With LDA, we obtain for Cu₂Cr₃TaS₈ (R-3m) (remark: not the ground state) a magnetic moment of 0.62 μB per atom.